Computed values

r²SCAN gives orthorhombic Rb4AuBr3 (Cmmm, no. 65) (remark: doubtful) a hole effective mass (harmonic mean over directions) of 3.539 mₑ.

LDA predicts that AgAlSiSe4 (I-4) (remark: doubtful) has a hole effective mass (harmonic mean over directions) of 1.181 mₑ.

HSE06+D3(BJ) predicts that monoclinic In4Se5S (Cm, no. 8) has a hole effective mass (harmonic mean over directions) of 0.543 mₑ, a maximum zone-centre phonon frequency ω_max of the modelled cell of 304.9 cm⁻¹ and an energy of mixing ΔE_mix (reference states: In2S3 and In2Se3, both in space group Cm) of 3.991 meV per atom.

PBEsol gives orthorhombic BaSrCaAs2 (Cmc2_1, no. 36) a hole effective mass (harmonic mean over directions) of 0.519 mₑ, a VRH shear modulus G of 17.67 GPa, a modulus of elasticity (Hill average) of 44.82 GPa, an isotropic Poisson ratio (VRH) of 0.268 and a longitudinal sound speed in the polycrystalline material of 3.631 km/s.

mBEEF gives tetragonal Rb2SF4Cl2 (I4/m, no. 87) a hole effective mass (harmonic mean over directions) of 2.114 mₑ.

rev-vdW-DF2 predicts that tetragonal CsIn4Cl5 (I4/m, no. 87) has a hole effective mass (harmonic mean over directions) of 0.774 mₑ.

TASK predicts that trigonal Sr2SCl2 (P-3m1, no. 164) (remark: doubtful) has a hole effective mass (harmonic mean over directions) of 1.637 mₑ.

r2SCAN+D3(BJ) gives monoclinic As2OSe2 (C2/m, no. 12) a hole effective mass (harmonic mean over directions) of 0.535 mₑ and a maximum zone-centre phonon frequency ω_max of the modelled cell of 668.4 cm⁻¹.

N12 gives tetragonal Cs2CaCdP2 (P-4m2, no. 115) (remark: doubtful) a hole effective mass (harmonic mean over directions) of 1.004 mₑ.

r2SCAN+D3(BJ) predicts that rhombohedral KOsF6 (R-3m, no. 166) has a hole effective mass (harmonic mean over directions) of 5.638 mₑ and a maximum local spin moment of 1.670 μ_B.

r²SCAN gives triclinic BeZnGe2Sb3P (P1, no. 1) a hole effective mass (harmonic mean over directions) of 0.129 mₑ.

r²SCAN predicts that LaY2C3O9F3 (Amm2) (remark: doubtful) has a hole effective mass (harmonic mean over directions) of 2.433 mₑ.